Computed values

* TiFeSi in Pnma, double counting: fixed, bands: pbesol, kelvin: 600: PBEsol+DMFT at 600 K with a fixed double counting magnetic ions' share of the states at the poorer edge of the gap by DMFT, taken as 0 if there is no gap or a wide band sets it 0.00 %